Simulation summary

a-SiO2 with an OH site density of 4.1 sites/nm², bis(cyclopentadienyl)dimethylhafnium adsorbed on a full inhibitor layer of (dimethylamino)trimethylsilane (bound by SiMe3(NMe2) + H* → SiC3H9* + C2H7N; 2.8 per nm²), 1.45 nm² cell / transition-state theory on r²SCAN+rVV10 (remark: not checked against measurements; one patch of a glass that a learned potential made; the slab has a lower form; with estimated vibrations) / log10 of the first-order rate constant for molecular desorption in s⁻¹ at 150 °C: 12.2